Within MS2, Zr3AuN (Pm-3m) is found to have an average DOS within approximately ±0.4 eV of the Fermi level of 0.663 states/eV per atom.
Fe5CoRh2 (I4/mmm) was studied in LDA, where its average DOS within approximately ±0.4 eV of the Fermi level equals 0.963 states/eV per atom, its degree of spin polarisation around E_F equals -39.92 %, its Voigt–Reuss–Hill shear modulus equals 98.58 GPa, its aggregate Young's modulus Y (VRH) equals 258.8 GPa, its highest Γ-point phonon frequency of the simulation cell equals 335.0 1/cm and its maximum spin magnetic moment on a single atom equals 2.819 μB.
The point defect Va_{Ba}^{0} in BaMg6Sn2 (P4/mmm) (simulation box of 36 atoms) was studied in GGA-PBEsol (remark: doubtful), where its average DOS within approximately ±0.4 eV of the Fermi level equals 0.382 states/eV per atom.
Within r2SCAN+D3(BJ)-ATM, the point defect Va_{S}^{0} (next to 2 Cd and 4 Sn) in Cd4SnS5 (I4/mmm) (simulation box of 50 atoms) is found to have an average DOS within approximately ±0.4 eV of the Fermi level of 0.101 states/eV per atom.
Within r²SCAN, Zn2AlIn2MnS8 (C2/m) is found to have an average DOS within approximately ±0.4 eV of the Fermi level of 0.132 states/eV per atom, a degree of spin polarisation around E_F of 99.72 %, a maximum spin magnetic moment on a single atom of 3.935 μB and a formation energy referenced to the R-3m phases of Zn2In3MnS8 and Zn2Al3MnS8 of 13.29 meV per atom.
Zr2TaSi2 (P4/mbm) was studied in HSE (remark: doubtful: the average over energy may be far from the value at the Fermi level itself, and can even change the other way), where its average DOS within approximately ±0.4 eV of the Fermi level equals 0.344 states/eV per atom.
Within r2SCAN+D3(BJ), the point defect Au_{Ti} (15-fold site) in Ti5Ge3 (P63/mcm) (sublattice concentration 1/20) is found to have an average DOS within approximately ±0.4 eV of the Fermi level of 0.649 states/eV per atom.
Within HSE, AgTeCl6 (Fm-3m) is found to have an average DOS within approximately ±0.4 eV of the Fermi level of 0.125 states/eV per atom.